First-principles data

Ca$_2$PtGe$_2$Si in Fmmm, No. 69; r2SCAN meta-GGA; asymmetry parameter η of the Si EFG tensor 0.18
SrSn$_3$S$_4$ in Pm, No. 6; r2SCAN+rVV10; u$_{rms}$(Sr) along a at 298 K 0.099 angstrom; rms vibrational amplitude of Sr in the b direction at 298 K 0.093 angstrom; rms thermal displacement of Sr atoms parallel to c at 298 K 0.116 angstrom; u$_{rms}$(Sn) along a at 298 K 0.126 angstrom; rms vibrational amplitude of Sn in the b direction at 298 K 0.112 angstrom; rms thermal displacement of Sn atoms parallel to c at 298 K 0.142 angstrom
ZnRhTeO6 in P-31c; r2SCAN meta-GGA; universal elastic anisotropy index 0.89
InMo$_4$S$_8$ in F-43m, No. 216; r2SCAN meta-GGA; m*$_{DOS}$ (electrons) 12 m_0; conduction-band effective DOS at 300 K 1.1e+21 cm⁻³; energy of the next same-spin conduction band above the lowest conduction band 0.84 eV; opposite-spin CB edge relative to the overall CB minimum 0.79 eV; hole density-of-states effective mass 11 m_0
Ba$_4$Bi$_2$O in I4mm, No. 107, native oxygen interstitial; DD-RSH-CAM (remark: further charges may be stable); transition level (0/2-) above E$_v$ 0.19 eV; transition level (0/2-) below E$_c$ 0.93 eV
BaCu2InS4 in I-42m; r2SCAN meta-GGA; magnetic moment 0.00 μB per atom
Sc$_5$Rh$_4$Ir in P4/mmm, No. 123, 193Ir Mössbauer spectroscopy; r2SCAN meta-GGA; quadrupole splitting (QS) at the Ir site -0.23 mm/s; V$_{zz}$ at the Ir nucleus -1.52 ×10²¹ V/m²; asymmetry parameter η of the Ir EFG tensor 0.00
ScTi$_2$Mn$_9$ in R-3m, No. 166; r2SCAN+SOC; magnetocrystalline anisotropy K -1.37 MJ/m³; anisotropy energy E$_{ani}$ -0.17 meV per magnetic atom
Sr$_2$ZnUS$_5$ in Cmc2$_1$, No. 36; r2SCAN shifted to the HSE06 gap; direct contribution to the absorption coefficient at 589 nm 0.00 per μm; ideal solar cell efficiency for a 0.5 μm thick absorber with direct absorption only 16.0 %
CsUS$_2$ in R-3m, No. 166; r2SCAN+rVV10; calculated electronic band gap 0.00 eV
ordered Hf$_{0.75}$Zr$_{0.25}$O$_2$ in I-42m, No. 121, niobium-for-hafnium substitution, Wyckoff site 2a, (x, y, z) = (0, 0, 0), atomic chemical potentials minimizing the defect formation energy; r2SCAN with HSE06 band edges; defect formation energy at mid-gap -0.75 eV
NH$_4$Be$_2$(BO$_3$)F$_2$ in R3, No. 146; r2SCAN+rVV10 and r2SCAN; valence-band Fröhlich constant 7.80
junction between In$_x$Al$_{1-x}$P (x = 0.4375) and AlAs on a (001) GaAs substrate; HSE06+SOC; conduction band step from the first layer to the second layer -0.023 eV
MgAl$_2$Se$_4$ in I-4, No. 82; r2SCAN+rVV10 and r2SCAN; e⁻ polaron eff. mass 0.46 m_0
Fe14IrGe in Cmmm, 193Ir Mössbauer spectrum; r2SCAN meta-GGA; quadrupole splitting (QS) at the Ir site 3.44 mm/s; V$_{zz}$ at the Ir nucleus 22.1 ×10²¹ V/m²; asymmetry parameter η of the Ir EFG tensor 0.21
Ba$_3$BiHf$_2$O$_9$ in P-3m1, No. 164; r2SCAN meta-GGA; CBM effective mass 14.00 m_0
Li₄HfIrO₆ in C2; r2SCAN meta-GGA; Ir quadrupolar coupling constant C$_Q$ (absolute value) 671 MHz; frequency of the uppermost Ir NQR line 349 MHz
NbWIrPt in Pmmm; r2SCAN meta-GGA; V$_{zz}$ at the Ir nucleus -11.3 ×10²¹ V/m²; asymmetry parameter η of the Ir EFG tensor 0.01; Ir quadrupolar coupling constant C$_Q$ (absolute value) 223 MHz; frequency of the uppermost Ir NQR line 111 MHz; V$_{zz}$ at the Pt nucleus -7.37 ×10²¹ V/m²; asymmetry parameter η of the Pt EFG tensor 0.02
rhombohedral LaAlO$_3$, calcium-for-lanthanum substitution neighboring a strontium-for-lanthanum substitution; HSE06 hybrid DFT (remark: the host may rearrange around Ca_La–Sr_La(0)); transition level (0/2-) above E$_v$ 0.63 eV; transition level (0/2-) below E$_c$ 4.84 eV
Hf$_2$CuAuGa$_2$ in P3m1, No. 156; r2SCAN meta-GGA; Au quadrupolar coupling constant C$_Q$ (absolute value) 24.2 MHz; frequency of the uppermost Au NQR line 12.1 MHz
NaMn$_3$O$_8$ in C2/m, No. 12; HSE06 hybrid DFT; calculated electronic band gap 0.59 eV
NiPdAs in P-62m, No. 189; r2SCAN meta-GGA; lowest volume plasmon energy E$_p$ 18.06 eV; bandwidth of hyperbolic dispersion 0.00 eV
Zr$_2$CoNi$_6$ in C2/m, No. 12; r2SCAN+SOC; magnetocrystalline anisotropy K 0.096 MJ/m³; anisotropy energy E$_{ani}$ 0.068 meV per magnetic atom; μ₀H_K 1.0 T; magnetic hardness parameter √(K/(μ₀M_s²)) 1.48; theoretical maximum energy product 11 kJ/m³
SrAuSi3 in I4mm; r2SCAN meta-GGA; Au quadrupolar coupling constant C$_Q$ (absolute value) 82.5 MHz; frequency of the uppermost Au NQR line 41.2 MHz